Simulation summary

We ran r2SCAN on a (11-20)-oriented surface of Ba-Ni-Zn compound Ba₂NiZn (space group R3m) (6.5 Å thick film) and found that its average nearest-neighbor distance ⟨d_NN⟩ is 2.777 angstrom, its film thickness measured between the outermost atomic centers is 4.623 angstrom and its separation of the closest pair of atoms is 2.331 angstrom.
When a (11-20)-oriented surface of Ba-Mg-Au compound Ba₂MgAu (space group R3m) (4.7 Å thick film) is calculated with r2SCAN, the average nearest-neighbor distance ⟨d_NN⟩ is 2.957 angstrom, the film thickness measured between the outermost atomic centers is 3.433 angstrom and the separation of the closest pair of atoms is 2.689 angstrom.
We ran r2SCAN on α′-Ag₃In(111) surface (space group Pm-3m) (7.2 Å thick film) and found that its average nearest-neighbor distance ⟨d_NN⟩ is 2.939 angstrom, its film thickness measured between the outermost atomic centers is 5.231 angstrom and its separation of the closest pair of atoms is 2.930 angstrom.
When a (100)-oriented surface of Co-Ag-Cu compound Co₂AgCu (space group I4/mmm) (3.6 Å thick film) is calculated with r2SCAN, the average nearest-neighbor distance ⟨d_NN⟩ is 2.397 angstrom, the film thickness measured between the outermost atomic centers is 2.719 angstrom and the separation of the closest pair of atoms is 2.251 angstrom.
We ran r2SCAN on a (10-10)-oriented surface of Ca-Cd compound CaCd₂ (space group P6₃/mmc) (10.3 Å thick film) and found that its average nearest-neighbor distance ⟨d_NN⟩ is 3.071 angstrom, its film thickness measured between the outermost atomic centers is 9.087 angstrom and its separation of the closest pair of atoms is 2.918 angstrom.
We ran r2SCAN on a (10-10)-oriented surface of Sr-Mg-Pd compound SrMgPd₂ (space group R-3m) (7.8 Å thick film) and found that its average nearest-neighbor distance ⟨d_NN⟩ is 2.713 angstrom, its film thickness measured between the outermost atomic centers is 6.476 angstrom and its separation of the closest pair of atoms is 2.553 angstrom.
We ran PBEsol on a (0001) film of Ti₆Bi₂N (titanium bismuth nitride) (thickness ≈ 14 Å, indices referred to the ordered cell, Sc substituted for the outermost Bi) and found that its average nearest-neighbor distance ⟨d_NN⟩ is 2.244 angstrom, its vertical distance between the top and bottom atoms is 12.29 angstrom and its nearest-neighbour distance from a substitution site to the rest of the slab is 2.978 angstrom.
When a (11-20)-oriented surface of Fe-Co-Pt compound FeCoPt (space group P-6m2) (10.2 Å thick film) is calculated with r2SCAN, the average nearest-neighbor distance ⟨d_NN⟩ is 2.449 angstrom, the film thickness measured between the outermost atomic centers is 8.322 angstrom and the separation of the closest pair of atoms is 2.357 angstrom.